Q: What does MACE-MPA-0 (machine-learned potential) give for AgAl3 (space group Pm-3m)?
A: The energy difference ΔE with respect to the P-1 phase is 40.81 meV per atom.

Q: What does RPBE give for Al$_{2}$O$_{5}$Si (space group C2/c, no. 15) (remark: doubtful: it includes the strain energy of another functional's geometry)?
A: The energy difference ΔE with respect to the P-1 phase is 95.89 meV per atom.

Task: estimate the DFT-PBEsol result for intermetallic AlCu (space group Pm-3m, no. 221) (remark: doubtful: it includes the strain energy of another functional's geometry).
Answer: energy difference ΔE with respect to the P-1 phase 70.20 meV per atom